* CuBr3 (P-1): rev-vdW-DF2 energy of formation -0.17 eV per atom
* NiZnO2 (No. 123): DFT (r2SCAN) density 6.92 g/cm³, energy above competing phases 56 meV/atom, cohesive energy 4.30 eV/atom
* K3BP2 (No. 139): r²SCAN+rVV10 density 1.98 g/cm³, cohesive energy 3.13 eV/atom [experiment: K3BP2 (monoclinic): density 1.802 g/cm³ (single crystal, X-ray density)]
* Cd2CaS3 (No. 164): r²SCAN+rVV10 energy of formation -1.31 eV per atom